First-principles data

When ZrCo3B2 (R-3m, rhombohedral) (r²SCAN geometry) is calculated with r2SCAN + Boltzmann transport with a constant mean free path (remark: not checked against measurements), the orbital MR (B ⊥ I, Bλ = 100 T nm, three-axis average) is 1.4 %, the orbital MR (B ⊥ I, Bλ = 1000 T nm, three-axis average) is 32 %, the longitudinal orbital magnetoresistance Δρ/ρ at Bℓ = 100 T nm, averaged over three axes is 0.69 % and the longitudinal orbital magnetoresistance Δρ/ρ at Bℓ = 1000 T nm, averaged over three axes is 11 %.
When pašavaite (Pd3Pb2Te2) (r²SCAN meta-GGA geometry, axes labelled b, c, a from longest to shortest) is calculated with PBEsol + Boltzmann transport with a constant mean free path (remark: not checked against measurements), the orbital MR (B ⊥ I, Bλ = 100 T nm, three-axis average) is 1.9 %, the orbital MR (B ⊥ I, Bλ = 1000 T nm, three-axis average) is 57 %, the longitudinal orbital magnetoresistance Δρ/ρ at Bℓ = 100 T nm, averaged over three axes is 0.89 % and the longitudinal orbital magnetoresistance Δρ/ρ at Bℓ = 1000 T nm, averaged over three axes is 15 %.
When TiP-type ZrAs (r²SCAN geometry) is calculated with LAK + Boltzmann transport with a constant mean free path (remark: not checked against measurements), the orbital MR (B ⊥ I, Bλ = 100 T nm, three-axis average) is 4.0 %, the orbital MR (B ⊥ I, Bλ = 1000 T nm, three-axis average) is 98 %, the longitudinal orbital magnetoresistance Δρ/ρ at Bℓ = 100 T nm, averaged over three axes is 2.1 % and the longitudinal orbital magnetoresistance Δρ/ρ at Bℓ = 1000 T nm, averaged over three axes is 33 %.
We ran r2SCAN with spin–orbit coupling + Boltzmann transport with a constant mean free path on C15 ScIr2 (r²SCAN geometry) (remark: not checked against measurements; the lattice has imaginary phonons at 295 K in one or more functionals) and found that its orbital MR (B ⊥ I, Bλ = 100 T nm, three-axis average) is 2.1 %, its orbital MR (B ⊥ I, Bλ = 1000 T nm, three-axis average) is 59 %, its longitudinal orbital magnetoresistance Δρ/ρ at Bℓ = 100 T nm, averaged over three axes is 0.52 % and its longitudinal orbital magnetoresistance Δρ/ρ at Bℓ = 1000 T nm, averaged over three axes is 9.5 %.
We ran LAK + Boltzmann transport with a constant mean free path on V2Al5Ge5 (Cmcm, orthorhombic) (r²SCAN meta-GGA geometry, axes labelled b, c, a from longest to shortest) (remark: not checked against measurements) and found that its orbital MR (B ⊥ I, Bλ = 100 T nm, three-axis average) is 2.3 %, its orbital MR (B ⊥ I, Bλ = 1000 T nm, three-axis average) is 56 %, its longitudinal orbital magnetoresistance Δρ/ρ at Bℓ = 100 T nm, averaged over three axes is 0.67 % and its longitudinal orbital magnetoresistance Δρ/ρ at Bℓ = 1000 T nm, averaged over three axes is 12 %.
We ran r2SCAN + Boltzmann transport with a constant mean free path on SrAg2Ge2 (I4/mmm, tetragonal) (r²SCAN geometry) (remark: not checked against measurements) and found that its orbital MR (B ⊥ I, Bλ = 100 T nm, three-axis average) is 0.70 %, its orbital MR (B ⊥ I, Bλ = 1000 T nm, three-axis average) is 23 %, its longitudinal orbital magnetoresistance Δρ/ρ at Bℓ = 100 T nm, averaged over three axes is 0.28 % and its longitudinal orbital magnetoresistance Δρ/ρ at Bℓ = 1000 T nm, averaged over three axes is 11 %.
When Lu3Pt4 (R-3, rhombohedral) (r²SCAN geometry) is calculated with PBEsol + Boltzmann transport with a constant mean free path (remark: not checked against measurements), the orbital MR (B ⊥ I, Bλ = 100 T nm, three-axis average) is 2.8 %, the orbital MR (B ⊥ I, Bλ = 1000 T nm, three-axis average) is 60 %, the longitudinal orbital magnetoresistance Δρ/ρ at Bℓ = 100 T nm, averaged over three axes is 1.5 % and the longitudinal orbital magnetoresistance Δρ/ρ at Bℓ = 1000 T nm, averaged over three axes is 26 %.
We ran r2SCAN + Boltzmann transport with a constant mean free path on LaPd (Cmcm, orthorhombic) (r²SCAN meta-GGA geometry, axes labelled b, c, a from longest to shortest) (remark: not checked against measurements) and found that its orbital MR (B ⊥ I, Bλ = 100 T nm, three-axis average) is 1.3 %, its orbital MR (B ⊥ I, Bλ = 1000 T nm, three-axis average) is 31 %, its longitudinal orbital magnetoresistance Δρ/ρ at Bℓ = 100 T nm, averaged over three axes is 0.72 % and its longitudinal orbital magnetoresistance Δρ/ρ at Bℓ = 1000 T nm, averaged over three axes is 18 %.
When LaPdSb (P63/mmc) (r2SCAN structure) is calculated with PBEsol + Boltzmann transport with a constant mean free path (remark: not checked against measurements; without dispersion, so weakly bound layers or chains may lie too far apart), the orbital MR (B ⊥ I, Bλ = 100 T nm, three-axis average) is 2.5 %, the orbital MR (B ⊥ I, Bλ = 1000 T nm, three-axis average) is 93 %, the longitudinal orbital magnetoresistance Δρ/ρ at Bℓ = 100 T nm, averaged over three axes is 0.49 % and the longitudinal orbital magnetoresistance Δρ/ρ at Bℓ = 1000 T nm, averaged over three axes is 6.6 %.
We ran LAK + Boltzmann transport with a constant mean free path on CaPt5 (P6/mmm, hexagonal) (r²SCAN geometry) (remark: not checked against measurements) and found that its orbital MR (B ⊥ I, Bλ = 100 T nm, three-axis average) is 2.5 %, its orbital MR (B ⊥ I, Bλ = 1000 T nm, three-axis average) is 51 %, its longitudinal orbital magnetoresistance Δρ/ρ at Bℓ = 100 T nm, averaged over three axes is 0.94 % and its longitudinal orbital magnetoresistance Δρ/ρ at Bℓ = 1000 T nm, averaged over three axes is 13 %.
When Ni13Ga9 (C2/m, monoclinic) (r2SCAN-optimized geometry with lattice parameters b < c < a) is calculated with PBEsol + Boltzmann transport with a constant mean free path (remark: not checked against measurements), the orbital MR (B ⊥ I, Bλ = 100 T nm, three-axis average) is 3.1 %, the orbital MR (B ⊥ I, Bλ = 1000 T nm, three-axis average) is 66 %, the longitudinal orbital magnetoresistance Δρ/ρ at Bℓ = 100 T nm, averaged over three axes is 1.7 % and the longitudinal orbital magnetoresistance Δρ/ρ at Bℓ = 1000 T nm, averaged over three axes is 27 %.
When D022 TaNi3 (I4/mmm, tetragonal) (r²SCAN geometry) is calculated with PBEsol + Boltzmann transport with a constant mean free path (remark: not checked against measurements), the orbital MR (B ⊥ I, Bλ = 100 T nm, three-axis average) is 0.18 %, the orbital MR (B ⊥ I, Bλ = 1000 T nm, three-axis average) is 12 %, the longitudinal orbital magnetoresistance Δρ/ρ at Bℓ = 100 T nm, averaged over three axes is 0.16 % and the longitudinal orbital magnetoresistance Δρ/ρ at Bℓ = 1000 T nm, averaged over three axes is 11 %.
We ran HSE06 + Boltzmann transport with a constant mean free path on LiPt3B (P-62m, hexagonal) (r²SCAN geometry) (remark: not checked against measurements) and found that its orbital MR (B ⊥ I, Bλ = 100 T nm, three-axis average) is 2.1 %, its orbital MR (B ⊥ I, Bλ = 1000 T nm, three-axis average) is 57 %, its longitudinal orbital magnetoresistance Δρ/ρ at Bℓ = 100 T nm, averaged over three axes is 1.1 % and its longitudinal orbital magnetoresistance Δρ/ρ at Bℓ = 1000 T nm, averaged over three axes is 25 %.
We ran r2SCAN + Boltzmann transport with a constant mean free path on WAlB (Cmcm) (r2SCAN structure, axes c < a < b) (remark: not checked against measurements) and found that its orbital MR (B ⊥ I, Bλ = 100 T nm, three-axis average) is 2.7 %, its orbital MR (B ⊥ I, Bλ = 1000 T nm, three-axis average) is 71 %, its longitudinal orbital magnetoresistance Δρ/ρ at Bℓ = 100 T nm, averaged over three axes is 1.3 % and its longitudinal orbital magnetoresistance Δρ/ρ at Bℓ = 1000 T nm, averaged over three axes is 23 %.
When Li7Sn2 (Cmmm, orthorhombic) (r²SCAN meta-GGA geometry, axes labelled b, a, c from longest to shortest) is calculated with PBEsol + Boltzmann transport with a constant mean free path (remark: not checked against measurements), the orbital MR (B ⊥ I, Bλ = 100 T nm, three-axis average) is 2.3 %, the orbital MR (B ⊥ I, Bλ = 1000 T nm, three-axis average) is 61 %, the longitudinal orbital magnetoresistance Δρ/ρ at Bℓ = 100 T nm, averaged over three axes is 0.77 % and the longitudinal orbital magnetoresistance Δρ/ρ at Bℓ = 1000 T nm, averaged over three axes is 18 %.
We ran HSE06 + Boltzmann transport with a constant mean free path on ScRh3 (Pm-3m) (r2SCAN structure) (remark: not checked against measurements) and found that its orbital MR (B ⊥ I, Bλ = 100 T nm, three-axis average) is 0.67 %, its orbital MR (B ⊥ I, Bλ = 1000 T nm, three-axis average) is 28 %, its longitudinal orbital magnetoresistance Δρ/ρ at Bℓ = 100 T nm, averaged over three axes is 0.20 % and its longitudinal orbital magnetoresistance Δρ/ρ at Bℓ = 1000 T nm, averaged over three axes is 2.9 %.
We ran LAK + Boltzmann transport with a constant mean free path on MgNi2P (Pnma) (r2SCAN structure, axes c < b < a) (remark: not checked against measurements) and found that its orbital MR (B ⊥ I, Bλ = 100 T nm, three-axis average) is 4.1 %, its orbital MR (B ⊥ I, Bλ = 1000 T nm, three-axis average) is 85 %, its longitudinal orbital magnetoresistance Δρ/ρ at Bℓ = 100 T nm, averaged over three axes is 1.6 % and its longitudinal orbital magnetoresistance Δρ/ρ at Bℓ = 1000 T nm, averaged over three axes is 25 %.
When CaPtSb (Pnma, orthorhombic) (crystal structure from r2SCAN, cell edges b, a, c in order of increasing length) is calculated with LAK + Boltzmann transport with a constant mean free path (remark: not checked against measurements), the orbital MR (B ⊥ I, Bλ = 100 T nm, three-axis average) is 2.0 %, the orbital MR (B ⊥ I, Bλ = 1000 T nm, three-axis average) is 46 %, the longitudinal orbital magnetoresistance Δρ/ρ at Bℓ = 100 T nm, averaged over three axes is 1.0 % and the longitudinal orbital magnetoresistance Δρ/ρ at Bℓ = 1000 T nm, averaged over three axes is 22 %.
We ran r2SCAN + Boltzmann transport with a constant mean free path on La2InGe2 (P4/mbm) (r2SCAN structure) (remark: not checked against measurements) and found that its orbital MR (B ⊥ I, Bλ = 100 T nm, three-axis average) is 1.3 %, its orbital MR (B ⊥ I, Bλ = 1000 T nm, three-axis average) is 30 %, its longitudinal orbital magnetoresistance Δρ/ρ at Bℓ = 100 T nm, averaged over three axes is 0.61 % and its longitudinal orbital magnetoresistance Δρ/ρ at Bℓ = 1000 T nm, averaged over three axes is 15 %.
When Au4Al (P2_13, cubic) (r²SCAN geometry) is calculated with r2SCAN + Boltzmann transport with a constant mean free path (remark: not checked against measurements), the orbital MR (B ⊥ I, Bλ = 100 T nm, three-axis average) is 4.1 %, the orbital MR (B ⊥ I, Bλ = 1000 T nm, three-axis average) is 100 %, the longitudinal orbital magnetoresistance Δρ/ρ at Bℓ = 100 T nm, averaged over three axes is 1.9 % and the longitudinal orbital magnetoresistance Δρ/ρ at Bℓ = 1000 T nm, averaged over three axes is 28 %.
We ran r2SCAN + Boltzmann transport with a constant mean free path on B2 ScAl (Pm-3m) (r2SCAN structure) (remark: not checked against measurements) and found that its orbital MR (B ⊥ I, Bλ = 100 T nm, three-axis average) is 0.29 %, its orbital MR (B ⊥ I, Bλ = 1000 T nm, three-axis average) is 26 %, its longitudinal orbital magnetoresistance Δρ/ρ at Bℓ = 100 T nm, averaged over three axes is 0.006 % and its longitudinal orbital magnetoresistance Δρ/ρ at Bℓ = 1000 T nm, averaged over three axes is 0.17 %.
We ran HSE06 + Boltzmann transport with a constant mean free path on A15 Nb3Sb (r²SCAN geometry) (remark: not checked against measurements) and found that its orbital MR (B ⊥ I, Bλ = 100 T nm, three-axis average) is 6.1 %, its orbital MR (B ⊥ I, Bλ = 1000 T nm, three-axis average) is 110 %, its longitudinal orbital magnetoresistance Δρ/ρ at Bℓ = 100 T nm, averaged over three axes is 2.1 % and its longitudinal orbital magnetoresistance Δρ/ρ at Bℓ = 1000 T nm, averaged over three axes is 24 %.
We ran r2SCAN with spin–orbit coupling + Boltzmann transport with a constant mean free path on Nb3Si2 (P4/mbm, tetragonal) (r²SCAN geometry) (remark: not checked against measurements) and found that its orbital MR (B ⊥ I, Bλ = 100 T nm, three-axis average) is 2.5 %, its orbital MR (B ⊥ I, Bλ = 1000 T nm, three-axis average) is 49 %, its longitudinal orbital magnetoresistance Δρ/ρ at Bℓ = 100 T nm, averaged over three axes is 0.70 % and its longitudinal orbital magnetoresistance Δρ/ρ at Bℓ = 1000 T nm, averaged over three axes is 9.2 %.
When Li2AuGa (F-43m, cubic) (r²SCAN geometry) is calculated with PBEsol + Boltzmann transport with a constant mean free path (remark: not checked against measurements), the orbital MR (B ⊥ I, Bλ = 100 T nm, three-axis average) is 0.37 %, the orbital MR (B ⊥ I, Bλ = 1000 T nm, three-axis average) is 15 %, the longitudinal orbital magnetoresistance Δρ/ρ at Bℓ = 100 T nm, averaged over three axes is 0.30 % and the longitudinal orbital magnetoresistance Δρ/ρ at Bℓ = 1000 T nm, averaged over three axes is 9.1 %.